We ran WC on a thin film exposing the (10-11) face of intermetallic AuAg4 (approximately 10 Å thick, {733} in cubic notation, with indium replacing the outermost silver) and found that its work function Φ is 4.29 eV.
We ran SevenNet-l3i5 (machine-learned potential) on neutral V_Fe in lanthanum iron copper silicide La3Fe2Cu2Si4 (Immm) (33-atom cell, μi = μi(pure element)) and found that its E_form is 0.90 eV.
When InAlBSb3 (Imm2) is calculated with v2-sregTM, the electronic DOS in a window of about ±0.4 eV centered on the Fermi energy is 0.095 states/eV per atom.
We ran DFT-r2SCAN on Se_S in copper silver sulfide (AgCuS) (Cmcm) (1 out of 8) and found that its ΔE_sub is 0.27 eV.
When neutral V_Zr in yttrium zirconium tantalum nitride Y3Zr3TaN8 (R-3m) (30-site supercell) is calculated with optB88-vdW, the electronic DOS in a window of about ±0.4 eV centered on the Fermi energy is 0.137 states/eV per atom.
When neutral C_i in intermetallic MnPd3 (P63/mmc) (24-atom simulation cell, Pd-rich chemical potentials) is calculated with DFT-PBEsol, the E_form is 0.81 eV.
We ran DFT-r2SCAN on the potassium manganese fluoride KMnF6 (R-3m) and found that its maximum spin magnetic moment on a single atom is 2.126 Bohr magnetons.
We ran DFT-r2SCAN on Sn_Sb in cobalt nickel antimonide CoNi2Sb (P4/mmm) (x_Sn = 25%) and found that its a is 3.651 Å, its length of lattice vector c is 3.727 Å, its ⟨d⟩ from the doped site to its 12 NNs is 2.604 Å and its volumetric strain based on volume per atom is 0.051 %.
When As_S (site 4 of 7) in NbW3S7Se (Cm) (1 out of 14) is calculated with HSE06+D3(BJ), the electronic DOS in a window of about ±0.4 eV centered on the Fermi energy is 0.206 states/eV per atom.
We ran HSEsol on Ge_Si in rhodium nickel silicide Rh4NiSi2 (R-3m) (1 out of 8) and found that its electronic DOS in a window of about ±0.4 eV centered on the Fermi energy is 0.509 states/eV per atom.
We ran DFT-PBEsol on a (100) slab of intermetallic Au4Cu5Zn (C2/m) (13.4 Å thick layer) and found that its surface energy per unit area is 1.42 J m-2.
We ran DFT-HSE06 on a (110) slab of intermetallic Fe5Pt2PdNi2 (P4/mmm) (3.7 Å thick layer) and found that its calculated band gap Eg is 0.00 eV.